First-principles data

Calculations on one N2 molecule in amorphous phase of InGaZnO4 (at one cell's bottleneck, in a ring of 4 Ga, 1 In, 1 Zn and 6 O atoms, centred 1.24 Å from the nearest atom of the undisturbed glass, closest contact N to O 2.04 Å) with r2SCAN+rVV10 (remark: not checked against measurements; a learned potential made the glass; bonds of the glass change; a lower path may be missing) yield a percolation barrier for permeation through the glass, measured from the free gas of 4.25 eV, a diffusion energy barrier ΔE_diff (top of the easiest pathway through the glass, with the lowest-energy site as zero) of 2.75 eV and a ZPVE contribution to the permeation energy barrier of 0.06 eV. With rev-vdW-DF2 on r2SCAN+rVV10 geometries, we obtain for one Ne atom in amorphous phase of SnO2 (at one cell's bottleneck, in a ring of 5 Sn and 5 O atoms, centred 1.67 Å from the nearest atom of the undisturbed glass, closest contact Ne to O 2.22 Å) (remark: not checked against measurements; a learned potential made the glass) a percolation barrier for permeation through the glass, measured from the free gas of 2.04 eV and a diffusion energy barrier ΔE_diff (top of the easiest pathway through the glass, with the lowest-energy site as zero) of 1.71 eV. With PBE0-D3(BJ) on r2SCAN+rVV10 geometries, we obtain for one triplet O2 molecule in amorphous phase of Y2Si2O7 (at one cell's bottleneck, in a ring of 2 Y, 3 Si and 5 O atoms, centred 1.61 Å from the nearest atom of the undisturbed glass, closest contact O to O 2.32 Å) (remark: not checked against measurements; a learned potential made the glass; bonds of the glass change; the search can miss sites where the gas takes an electron or reacts; a lower path may be missing) a percolation barrier for permeation through the glass, measured from the free gas of 3.43 eV and a diffusion energy barrier ΔE_diff (top of the easiest pathway through the glass, with the lowest-energy site as zero) of 3.21 eV. With PBE0-D3(BJ) on r2SCAN+rVV10 geometries, we obtain for one HF molecule in amorphous GeSe2 (at one cell's bottleneck, in a ring of 10 Ge and 10 Se atoms, centred 2.55 Å from the nearest atom of the undisturbed glass, closest contact H to Se 2.11 Å) (remark: not checked against measurements; a learned potential made the glass) a percolation barrier for permeation through the glass, measured from the free gas of 0.04 eV and a diffusion energy barrier ΔE_diff (top of the easiest pathway through the glass, with the lowest-energy site as zero) of 0.42 eV. Calculations on one H2O molecule in borosilicate glass with four B to 15 Si (modelled as Si30B8O72) with rev-vdW-DF2 on r2SCAN+rVV10 geometries (remark: not checked against measurements; the glass is a bond-switching model; in some cells what the saddle joins is unconfirmed, or the barrier is only a lower bound for its path, or a lower path may be missing) yield a median activation energy of permeability for 5 model cells (peak of the lowest-barrier path across the glass, gas-phase reference) of 0.29 eV and a 5-cell median of the bottleneck energy on the easiest diffusion path through the glass, relative to the most stable site of 0.96 eV. With PBE0-D3(BJ) on r2SCAN+rVV10 geometries, we obtain for one Kr atom in amorphous phase of LaAlO3 (bottleneck geometry for a single cell: centre to nearest atom of the empty glass 1.93 Å, shortest guest–glass separation Kr···O 2.66 Å) (remark: not checked against measurements; a learned potential made the glass; bonds of the glass change) a percolation barrier for permeation through the glass, measured from the free gas of 3.17 eV and a diffusion energy barrier ΔE_diff (top of the easiest pathway through the glass, with the lowest-energy site as zero) of 2.00 eV. Calculations on one triplet O2 molecule in amorphous phase of Y2O3 (at the limiting aperture of a single model cell, centered 1.6 Å from the closest atom of the undeformed glass, with a nearest contact of 2.18 Å from diffusant O to network O) with rev-vdW-DF2 on r2SCAN+rVV10 geometries (remark: not checked against measurements; a learned potential made the glass; bonds of the glass change; the search can miss sites where the gas takes an electron or reacts; for the intact gas, which may also react with the glass; the gas reacts beyond the saddle; counted from a lower form of the glass; the gas is partly an ion, which semilocal DFT favours; some of the gas's spin passes to the glass; one of the path's saddles is unconfirmed, so the barrier may be too low; a lower path may be missing) yield a percolation barrier for permeation through the glass, measured from the free gas of 2.38 eV and a diffusion energy barrier ΔE_diff (top of the easiest pathway through the glass, with the lowest-energy site as zero) of 1.99 eV. With r2SCAN+rVV10, we obtain for one triplet O2 molecule in amorphous As2Se3 (at one cell's bottleneck, centred 1.57 Å from the nearest atom of the undisturbed glass, closest contact O to As 2.91 Å) (remark: not checked against measurements; a learned potential made the glass; the search can miss sites where the gas takes an electron or reacts; one of the path's saddles is unconfirmed, so the barrier may be too low) a percolation barrier for permeation through the glass, measured from the free gas of 0.57 eV, a diffusion energy barrier ΔE_diff (top of the easiest pathway through the glass, with the lowest-energy site as zero) of 0.81 eV and a ZPVE contribution to the permeation energy barrier of 0.03 eV.